We ran r2SCAN on orthorhombic ordered Sc₀.₈Ga₀.₂N [Immm, orthorhombic] (cell parameters taken from Sc₄InN₅) and found that its calculated minimum vertical band gap is 1.221 eV. When rhombohedral ordered Mg₀.₂Cd₀.₂Zn₀.₆Te [R3m, rhombohedral] is calculated with PBEsol, the harmonic mean of the directional hole effective masses is 0.256 m_e. We ran PBEsol on orthorhombic ordered Sr₅Ge₁.₅Si₁.₅ [F222, orthorhombic] ((100) biaxial strain, ε = +1.5%) (remark: doubtful) and found that its mean density of states in a window of roughly ±0.4 eV centred on EF is 0.474 states/eV per atom. When rhombohedral BaTiO₃ (-1.2% [1-100] uniaxial strain) is calculated with optB88-vdW, the calculated E_gap is 2.45 eV. In the lab, unstrained BaTiO3 (perovskite, P4mm) shows a band gap of 3.3 eV (approximate). We ran MACE-MPA-0 (machine-learned potential) on Ba2ZrNbO6 [P4/mmm] and found that its bulk modulus K is 151 GPa. We ran PBE+D3(BJ) on hexagonal ordered In₀.₅Ga₀.₅Te [P-6m2, hexagonal] (remark: without LO-TO splitting) and found that its ω_max(Γ) is 271 1/cm. We ran PET-MAD-S 1.6 (machine-learned potential) on hexagonal W₂CSi [P-6m2, hexagonal] and found that its atomic volume is 12.5 Å3/atom. When ZnSnO3 [C2/m] (-2% uniaxial strain along [010]) is calculated with rigid-ion Morse (force field), the atomic volume is 12.0 Å3/atom.